Relaxed structures from a DFT study of interstitial K at the perfect 60° dislocation in Si (Fd-3m)

They can include metastable forms and reference structures, such as a clean host or a free molecule. Learned potentials proposed many of the starting structures, and made any amorphous part.

The defect in the dipole's cell (KSi576, net moment 1 μB), relaxed in r2SCAN:
577
Lattice="18.2425 -18.9558 -1.0481 21.6862 18.9558 0.6063 0 0 15.3992" pbc="T T T"
Si 23.813 -0.402 -0.177
Si 25.943 0.468 -0.22
Si 17.621 -2.763 -0.06
Si 19.837 -16.198 0.005
Si 22.117 -15.396 0.019
Si 20.046 -6.722 0.05
Si 22.257 -5.926 0.048
Si 15.472 -3.599 0.006
Si 22.096 -3.561 -0.034
Si 24.303 -2.74 -0.019
Si 15.508 -15.433 0.058
Si 15.651 -13.082 0.129
Si 22.281 -13.03 0.069
Si 24.552 -12.268 0.11
Si 17.855 -12.248 0.084
Si 17.894 -9.89 0.104
Si 24.595 -9.875 0.108
Si 20.104 -9.084 0.08
Si 13.497 -6.834 0.143
Si 26.841 -6.653 0.121
Si 15.639 -5.951 0.085
Si 29.097 -3.315 0.132
Si 11.293 -3.181 0.142
Si 13.543 -9.152 0.171
Si 26.85 -9.078 0.167
Si 29.094 -5.769 0.184
Si 11.343 -9.881 0.338
Si 31.546 -2.644 0.339
Si 10.886 -0.933 0.33
Si 32.298 -0.35 0.364
Si 9.123 -6.142 0.48
Si 38.811 -0.43 0.503
Si 34.557 0.393 0.489
Si 6.907 -6.781 0.602
Si 9.137 -3.856 0.586
Si 34.977 2.731 0.715
Si 4.979 -2.741 0.753
Si 30.803 3.852 0.879
Si 33.034 6.768 0.873
Si 5.429 -0.407 0.965
Si 7.704 0.312 1.035
Si 1.151 0.418 0.968
Si 30.814 6.138 0.992
Si 29.082 0.924 1.064
Si 8.4 2.62 1.131
Si 28.595 9.869 1.138
Si 28.651 3.161 1.335
Si 10.839 3.287 1.341
Si 10.84 5.74 1.296
Si 26.438 6.818 1.337
Si 13.086 9.052 1.313
Si 26.396 9.138 1.308
Si 24.293 13.073 1.347
Si 17.673 5.909 1.434
Si 24.293 5.943 1.397
Si 13.091 6.628 1.36
Si 19.884 6.708 1.433
Si 19.832 9.071 1.4
Si 15.34 9.853 1.372
Si 22.042 9.88 1.376
Si 15.389 12.245 1.366
Si 22.088 12.239 1.393
Si 17.659 13.014 1.409
Si 24.445 15.424 1.415
Si 15.618 2.722 1.497
Si 22.305 2.75 1.545
Si 17.826 3.544 1.518
Si 24.453 3.59 1.478
Si 17.834 15.38 1.454
Si 20.113 16.188 1.47
Si 13.97 -0.461 1.675
Si 20.531 -0.414 1.73
Si 27.159 -0.28 1.705
Si 16.108 0.385 1.665
Si 22.706 0.408 1.738
Si 18.774 -15.395 1.941
Si 18.75 -3.569 1.881
Si 25.517 -3.508 1.94
Si 14.37 -2.811 1.926
Si 20.933 -2.761 1.87
Si 16.543 -16.24 1.963
Si 18.94 -13.037 1.999
Si 21.176 -12.235 1.995
Si 21.221 -9.869 2.005
Si 16.801 -9.096 2.035
Si 23.458 -9.082 2.022
Si 16.736 -6.744 2.011
Si 23.414 -6.704 1.986
Si 18.92 -5.928 1.967
Si 25.649 -5.892 2.021
Si 12.358 -3.91 2.046
Si 27.756 -2.641 1.977
Si 14.594 -12.258 2.063
Si 14.617 -9.923 2.092
Si 27.973 -9.927 2.111
Si 30.232 -6.635 2.129
Si 12.432 -6.193 2.121
Si 32.518 -5.894 2.239
Si 31.328 0.764 2.156
Si 10.237 -9.166 2.302
Si 32.656 -3.511 2.264
Si 34.995 -2.769 2.34
Si 10.226 -6.865 2.364
Si 35.531 -0.443 2.42
Si 37.79 0.381 2.446
Si 5.858 -5.959 2.55
Si 8.117 -2.95 2.546
Si 5.928 -3.632 2.646
Si 31.788 2.979 2.746
Si 33.997 3.626 2.66
Si 10.84 -0.901 2.775
Si 34.074 5.953 2.77
Si 2.191 -0.395 2.894
Si 4.474 0.411 2.934
Si 8.562 -0.668 2.956
Si 4.959 2.746 2.992
Si 29.719 6.826 2.972
Si 29.696 9.13 3.034
Si 7.301 3.467 3.058
Si 7.422 5.856 3.092
Si 27.554 6.042 3.241
Si 9.708 6.596 3.197
Si 11.961 9.891 3.22
Si 25.305 9.938 3.225
Si 12.146 2.621 3.322
Si 14.283 5.872 3.306
Si 16.517 6.687 3.346
Si 23.187 6.731 3.321
Si 16.478 9.066 3.308
Si 23.132 9.086 3.294
Si 18.715 9.855 3.325
Si 18.767 12.222 3.332
Si 25.337 12.265 3.257
Si 21.005 13.029 3.328
Si 25.551 2.801 3.422
Si 14.392 3.49 3.385
Si 27.646 3.711 3.372
Si 21.004 5.917 3.365
Si 21.182 15.388 3.385
Si 23.422 16.226 3.368
Si 12.684 0.302 3.502
Si 18.989 2.746 3.464
Si 21.171 3.558 3.451
Si 17.216 -0.426 3.632
Si 19.38 0.4 3.627
Si 23.908 -0.398 3.686
Si 26.066 0.49 3.699
Si 22.099 -3.558 3.818
Si 17.629 -2.769 3.796
Si 24.313 -2.743 3.841
Si 19.836 -16.195 3.856
Si 15.497 -15.426 3.898
Si 22.112 -15.39 3.868
Si 22.278 -13.027 3.918
Si 17.854 -12.248 3.933
Si 20.104 -9.084 3.929
Si 20.047 -6.72 3.897
Si 15.637 -5.959 3.941
Si 22.26 -5.924 3.898
Si 15.482 -3.605 3.852
Si 11.215 -3.001 3.855
K 29.222 -0.395 3.853
Si 15.646 -13.074 3.97
Si 24.548 -12.267 3.958
Si 17.893 -9.889 3.953
Si 24.59 -9.878 3.957
Si 26.844 -9.088 4.017
Si 13.509 -6.876 4.048
Si 26.822 -6.668 3.973
Si 29.082 -5.827 4.04
Si 29.059 -3.406 3.994
Si 13.545 -9.187 4.051
Si 11.338 -9.91 4.194
Si 31.552 -2.661 4.18
Si 32.179 -0.284 4.177
Si 9.132 -6.097 4.316
Si 34.487 0.423 4.327
Si 6.917 -6.754 4.442
Si 9.128 -3.798 4.41
Si 38.817 -0.436 4.36
Si 5.004 -2.743 4.619
Si 34.955 2.75 4.559
Si 33.021 6.736 4.733
Si 1.136 0.424 4.813
Si 30.805 3.774 4.769
Si 5.53 -0.419 4.856
Si 30.805 6.077 4.857
Si 7.874 0.291 4.973
Si 8.433 2.626 4.992
Si 28.598 9.892 4.982
Si 26.426 6.855 5.13
Si 26.392 9.168 5.125
Si 10.854 3.295 5.2
Si 10.846 5.745 5.151
Si 24.294 5.948 5.242
Si 13.095 6.63 5.212
Si 13.087 9.054 5.166
Si 15.34 9.852 5.224
Si 22.043 9.88 5.226
Si 15.39 12.243 5.221
Si 22.09 12.24 5.244
Si 24.299 13.068 5.207
Si 15.608 2.722 5.344
Si 28.717 2.977 5.337
Si 24.441 3.593 5.335
Si 17.67 5.905 5.285
Si 19.882 6.705 5.285
Si 19.832 9.07 5.251
Si 17.66 13.009 5.26
Si 17.835 15.372 5.308
Si 24.462 15.423 5.278
Si 20.11 16.184 5.319
Si 22.295 2.755 5.39
Si 17.823 3.538 5.368
Si 13.838 -0.505 5.497
Si 16.004 0.374 5.499
Si 20.544 -0.416 5.562
Si 22.707 0.412 5.559
Si 18.754 -3.574 5.735
Si 20.936 -2.762 5.722
Si 16.53 -16.235 5.809
Si 18.767 -15.399 5.791
Si 21.173 -12.238 5.847
Si 23.41 -6.708 5.839
Si 18.927 -5.931 5.818
Si 12.286 -3.741 5.808
Si 25.52 -3.516 5.803
Si 14.373 -2.814 5.763
Si 27.14 -0.306 5.822
Si 18.936 -13.04 5.85
Si 14.602 -12.281 5.92
Si 21.219 -9.871 5.856
Si 16.802 -9.098 5.886
Si 23.456 -9.086 5.874
Si 16.743 -6.744 5.862
Si 12.384 -6.066 5.937
Si 25.644 -5.898 5.881
Si 27.764 -2.653 5.888
Si 14.63 -9.954 5.953
Si 27.973 -9.922 5.963
Si 30.233 -6.631 5.999
Si 10.24 -9.147 6.143
Si 32.517 -5.88 6.086
Si 32.654 -3.489 6.13
Si 10.217 -6.844 6.203
Si 34.994 -2.762 6.187
Si 31.362 0.647 6.213
Si 35.498 -0.431 6.255
Si 37.774 0.384 6.284
Si 5.875 -5.954 6.404
Si 8.179 -2.95 6.419
Si 5.973 -3.623 6.509
Si 29.059 0.904 6.53
Si 34.01 3.614 6.533
Si 31.817 2.929 6.633
Si 34.079 5.943 6.628
Si 2.17 -0.391 6.723
Si 4.435 0.424 6.743
Si 4.958 2.752 6.833
Si 29.711 6.847 6.811
Si 8.765 -0.725 6.913
Si 7.301 3.482 6.899
Si 7.421 5.867 6.938
Si 29.7 9.148 6.873
Si 9.708 6.602 7.047
Si 27.573 3.892 7.147
Si 27.504 6.176 7.059
Si 23.138 9.088 7.144
Si 11.962 9.893 7.075
Si 25.322 9.914 7.083
Si 25.355 12.252 7.111
Si 12.149 2.59 7.181
Si 14.389 3.48 7.239
Si 14.28 5.864 7.159
Si 21.011 5.916 7.215
Si 16.513 6.682 7.196
Si 23.194 6.735 7.171
Si 16.476 9.061 7.158
Si 18.713 9.853 7.175
Si 18.764 12.219 7.183
Si 21 13.026 7.177
Si 21.174 15.385 7.233
Si 23.407 16.23 7.21
Si 18.991 2.746 7.315
Si 25.546 2.82 7.273
Si 21.174 3.556 7.305
Si 17.213 -0.421 7.447
Si 12.748 0.276 7.426
Si 23.781 -0.409 7.543
Si 19.389 0.399 7.458
Si 17.621 -2.763 7.64
Si 25.894 0.478 7.615
Si 19.837 -16.199 7.705
Si 22.117 -15.397 7.719
Si 15.471 -3.6 7.706
Si 22.095 -3.563 7.671
Si 24.302 -2.741 7.696
Si 15.501 -15.435 7.761
Si 15.648 -13.084 7.831
Si 22.281 -13.03 7.769
Si 17.852 -12.25 7.785
Si 24.552 -12.269 7.811
Si 17.892 -9.892 7.804
Si 24.595 -9.875 7.809
Si 20.102 -9.086 7.781
Si 13.497 -6.835 7.843
Si 20.045 -6.724 7.751
Si 26.84 -6.653 7.826
Si 15.638 -5.952 7.785
Si 22.256 -5.927 7.751
Si 11.293 -3.181 7.841
Si 13.542 -9.153 7.872
Si 26.849 -9.078 7.869
Si 29.092 -5.768 7.892
Si 29.095 -3.314 7.852
Si 11.342 -9.882 8.039
Si 31.54 -2.639 8.048
Si 10.887 -0.933 8.028
Si 32.243 -0.333 8.127
Si 9.123 -6.142 8.178
Si 38.812 -0.43 8.208
Si 34.52 0.394 8.208
Si 6.907 -6.78 8.3
Si 9.137 -3.856 8.285
Si 34.968 2.727 8.423
Si 4.98 -2.741 8.451
Si 30.803 3.845 8.595
Si 33.032 6.767 8.576
Si 5.43 -0.407 8.664
Si 7.705 0.312 8.734
Si 1.153 0.417 8.669
Si 30.815 6.131 8.697
Si 8.401 2.62 8.831
Si 28.595 9.869 8.836
Si 29.05 0.93 8.935
Si 10.839 3.287 9.041
Si 10.841 5.74 8.996
Si 26.434 6.825 9.036
Si 13.087 9.051 9.018
Si 26.394 9.142 9.005
Si 24.294 13.072 9.044
Si 28.645 3.183 9.057
Si 17.673 5.909 9.133
Si 24.289 5.95 9.101
Si 13.092 6.628 9.061
Si 19.884 6.708 9.132
Si 19.832 9.071 9.099
Si 15.34 9.855 9.072
Si 22.042 9.88 9.074
Si 15.388 12.248 9.069
Si 22.088 12.239 9.091
Si 17.659 13.014 9.109
Si 24.446 15.424 9.113
Si 15.618 2.722 9.197
Si 22.301 2.751 9.249
Si 17.826 3.545 9.217
Si 24.446 3.6 9.191
Si 17.833 15.38 9.161
Si 20.113 16.187 9.171
Si 13.97 -0.46 9.374
Si 20.517 -0.416 9.437
Si 16.108 0.386 9.364
Si 27.182 -0.293 9.499
Si 22.686 0.407 9.455
Si 18.772 -15.396 9.641
Si 18.748 -3.571 9.581
Si 25.539 -3.499 9.649
Si 14.37 -2.81 9.625
Si 20.931 -2.761 9.573
Si 16.541 -16.242 9.664
Si 18.94 -13.037 9.699
Si 21.176 -12.234 9.695
Si 21.222 -9.868 9.705
Si 16.798 -9.099 9.734
Si 23.459 -9.079 9.723
Si 16.735 -6.746 9.711
Si 23.418 -6.7 9.687
Si 18.918 -5.93 9.668
Si 25.652 -5.885 9.726
Si 12.358 -3.909 9.745
Si 27.782 -2.613 9.711
Si 14.587 -12.264 9.764
Si 14.614 -9.928 9.792
Si 27.974 -9.925 9.812
Si 30.229 -6.628 9.839
Si 12.433 -6.191 9.82
Si 32.516 -5.889 9.941
Si 10.237 -9.162 10.002
Si 32.643 -3.504 9.977
Si 34.986 -2.767 10.042
Si 31.206 0.71 9.96
Si 10.226 -6.862 10.064
Si 35.52 -0.441 10.126
Si 37.783 0.379 10.147
Si 5.858 -5.958 10.248
Si 8.117 -2.95 10.245
Si 5.929 -3.631 10.344
Si 33.977 3.611 10.365
Si 10.84 -0.9 10.473
Si 31.771 2.939 10.456
Si 34.066 5.942 10.471
Si 2.196 -0.396 10.593
Si 4.478 0.411 10.633
Si 8.562 -0.667 10.655
Si 4.96 2.746 10.691
Si 29.718 6.833 10.672
Si 29.697 9.136 10.733
Si 7.302 3.467 10.758
Si 7.423 5.857 10.792
Si 27.548 6.067 10.944
Si 9.709 6.597 10.897
Si 11.961 9.896 10.922
Si 25.304 9.941 10.925
Si 12.146 2.622 11.022
Si 14.284 5.871 11.007
Si 16.517 6.687 11.045
Si 23.183 6.738 11.022
Si 16.479 9.066 11.007
Si 23.131 9.091 10.994
Si 18.716 9.855 11.024
Si 18.768 12.222 11.032
Si 25.337 12.267 10.956
Si 21.006 13.028 11.027
Si 25.557 2.806 11.126
Si 14.392 3.489 11.085
Si 27.639 3.745 11.077
Si 21.002 5.919 11.065
Si 21.184 15.387 11.085
Si 23.424 16.224 11.068
Si 12.684 0.303 11.201
Si 18.986 2.748 11.165
Si 21.168 3.561 11.153
Si 17.21 -0.426 11.334
Si 19.37 0.401 11.332
Si 23.913 -0.391 11.392
Si 26.076 0.494 11.407
Si 22.103 -3.555 11.517
Si 17.627 -2.768 11.496
Si 24.318 -2.739 11.542
Si 19.838 -16.195 11.554
Si 15.487 -15.434 11.596
Si 22.114 -15.388 11.567
Si 22.28 -13.025 11.617
Si 17.851 -12.251 11.632
Si 20.104 -9.084 11.628
Si 20.048 -6.72 11.596
Si 15.638 -5.958 11.64
Si 22.26 -5.922 11.598
Si 15.482 -3.604 11.551
Si 11.215 -3 11.555
Si 15.643 -13.08 11.668
Si 24.55 -12.263 11.657
Si 17.892 -9.891 11.652
Si 24.595 -9.872 11.656
Si 26.849 -9.077 11.716
Si 13.51 -6.874 11.747
Si 26.839 -6.652 11.671
Si 29.089 -5.767 11.733
Si 29.085 -3.316 11.684
Si 13.546 -9.184 11.751
Si 11.34 -9.905 11.894
Si 31.511 -2.645 11.882
Si 32.094 -0.315 11.888
Si 9.132 -6.095 12.016
Si 34.433 0.403 12.015
Si 6.917 -6.75 12.142
Si 9.129 -3.796 12.11
Si 38.824 -0.437 12.054
Si 5.006 -2.743 12.319
Si 34.946 2.728 12.254
Si 33.024 6.743 12.432
Si 1.141 0.424 12.509
Si 30.815 3.79 12.461
Si 5.532 -0.419 12.556
Si 30.808 6.089 12.556
Si 7.876 0.29 12.673
Si 8.433 2.626 12.692
Si 28.597 9.897 12.681
Si 26.421 6.868 12.835
Si 26.39 9.178 12.828
Si 10.854 3.295 12.9
Si 10.847 5.745 12.85
Si 24.292 5.954 12.941
Si 13.095 6.631 12.911
Si 13.087 9.055 12.866
Si 15.34 9.853 12.924
Si 22.042 9.882 12.928
Si 15.39 12.243 12.919
Si 22.09 12.241 12.945
Si 24.3 13.068 12.908
Si 15.607 2.722 13.044
Si 28.725 3.001 13.016
Si 24.441 3.601 13.031
Si 17.67 5.906 12.985
Si 19.882 6.706 12.986
Si 19.832 9.071 12.952
Si 17.66 13.009 12.959
Si 17.834 15.372 13.005
Si 24.463 15.422 12.978
Si 20.111 16.183 13.018
Si 22.297 2.756 13.09
Si 17.821 3.539 13.068
Si 13.835 -0.505 13.198
Si 16.001 0.374 13.201
Si 20.541 -0.415 13.262
Si 22.703 0.413 13.257
Si 18.754 -3.573 13.433
Si 20.935 -2.761 13.419
Si 27.244 -0.324 13.378
Si 16.531 -16.236 13.504
Si 18.768 -15.398 13.489
Si 18.937 -13.04 13.548
Si 21.174 -12.237 13.545
Si 23.414 -6.705 13.536
Si 18.927 -5.93 13.517
Si 12.286 -3.74 13.508
Si 25.536 -3.511 13.497
Si 14.372 -2.813 13.463
Si 14.604 -12.279 13.618
Si 21.22 -9.87 13.555
Si 16.804 -9.097 13.585
Si 23.458 -9.084 13.572
Si 16.744 -6.743 13.561
Si 12.384 -6.065 13.636
Si 25.649 -5.893 13.575
Si 27.783 -2.644 13.557
Si 14.632 -9.952 13.652
Si 27.975 -9.92 13.66
Si 30.23 -6.622 13.683
Si 10.241 -9.144 13.842
Si 32.516 -5.88 13.785
Si 32.646 -3.492 13.812
Si 10.218 -6.841 13.903
Si 34.99 -2.762 13.882
Si 35.505 -0.432 13.926
Si 31.39 0.657 13.884
Si 37.778 0.383 13.973
Si 29.105 0.885 14.047
Si 5.875 -5.954 14.105
Si 8.179 -2.95 14.119
Si 5.973 -3.623 14.21
Si 34.019 3.619 14.225
Si 31.829 2.938 14.322
Si 34.083 5.946 14.325
Si 2.171 -0.391 14.422
Si 4.436 0.423 14.443
Si 4.958 2.752 14.533
Si 29.71 6.856 14.507
Si 8.764 -0.725 14.614
Si 7.301 3.482 14.598
Si 7.422 5.868 14.637
Si 29.7 9.156 14.572
Si 9.709 6.604 14.746
Si 27.582 3.899 14.834
Si 27.505 6.181 14.757
Si 23.137 9.089 14.845
Si 11.961 9.9 14.77
Si 25.322 9.916 14.787
Si 25.355 12.253 14.814
Si 12.148 2.59 14.881
Si 14.388 3.48 14.939
Si 14.28 5.864 14.858
Si 21.011 5.916 14.915
Si 16.513 6.682 14.896
Si 23.194 6.736 14.872
Si 16.476 9.061 14.857
Si 18.712 9.853 14.875
Si 18.764 12.22 14.882
Si 21 13.026 14.878
Si 21.174 15.385 14.932
Si 23.408 16.23 14.909
Si 18.991 2.746 15.014
Si 25.56 2.818 14.955
Si 21.174 3.556 15.004
Si 17.213 -0.421 15.148
Si 12.746 0.276 15.126
Si 19.389 0.399 15.157
